DFT results

Formula	Symmetry	Theory	States at the Fermi level per eV per atom of its element (Ca 3d)	States at the Fermi level per eV per atom of its element (Ni 3d)	States at the Fermi level per eV per atom of its element (Al 3p)	States at the Fermi level per eV per atom of its element (P 3p)
Ca2Ni3AlP4	P-4m2	r2SCAN	0.10	0.47	0.035	0.25